Computed values

CCSD(T)//ωB97X-D3(BJ) run on gaseous WHF, name: fluorohydridotungsten (remark: not checked against measurements) finished: IE_v = 8.47 eV, AIE = 8.30 eV, vertical first electron affinity = 1.15 eV
optB88-vdW//r2SCAN+rVV10 run on amorphous SiO2 with 4.1 OH per nm², reaction O-H* + Ru(acac)2(CO)2 → O-Ru(acac)(CO)2* + Hacac (Ru(acac)2(CO)2 = bis(acetylacetonato)dicarbonylruthenium) at a full inhibitor layer of acetic acid (bound by AcOH + OH* → C2H3O2* + H2O; 3.4 per nm²), 1.45 nm² cell (remark: not checked against measurements; crowded by its periodic images; from a constrained structure, not a true saddle; one patch of a glass that a learned potential made; other bonds change too; the slab has a lower form) finished: surface reaction barrier starting from the adsorbed state = 2.28 eV